First-principles data

the gas-phase dissociative ionization e⁻ + CF3COMe → CF3⁺ + CH3CO + 2 e⁻ (parent molecule: 1,1,1-trifluoroacetone) was studied in PBE0-D3(BJ)//ωB97X-D3(BJ), where its thermochemical threshold energy at 0 K equals 12.53 eV.
Within ωB97M-V//ωB97X-D3(BJ), the gas-phase ion-pair formation e⁻ + i-C3F7OCH3 → CH3OCFCF3⁺ + CF3⁻ + e⁻ (parent molecule: heptafluoroisopropyl methyl ether) (remark: not checked against measurements) is found to have a thermochemical threshold energy at 0 K of 9.39 eV.